Calculated properties

formula & space group & system & method & remark & polycrystalline transverse sound velocity [km/s] & Debye temperature from elastic constants [K] \\
\hline
FeCuSi & P63/mmc, no. 194 & - & DFT (PBEsol) & not the ground state & 2.933 & 440.8 \\
ScIrFeB2 & I-4m2, no. 119 & - & DFT (PBEsol) & - & 3.260 & 485.6 \\
Fe5Pt4Ni & P4/mmm & - & r2SCAN meta-GGA & - & 2.508 & 352.0 \\
Mo2IrO6 & P-3m1, no. 164 & - & r2SCAN meta-GGA & not the ground state & 3.214 & 501.1 \\
Fe6AlGe2 & P-62m, no. 189 & - & DFT (PBEsol) & - & 2.318 & 342.4 \\
Ni9ZnBi2 & P4/mmm & on the lattice of Ni9ZnSb2 & r2SCAN meta-GGA & - & 2.687 & 391.4 \\
Ru2CoPt4Ag & P4/mmm & - & DFT (PBEsol) & - & 2.544 & 349.4 \\
Nb4Ga2BC & P312 & - & PET-OMAD-S (machine-learned potential) & - & 3.525 & 477.8 \\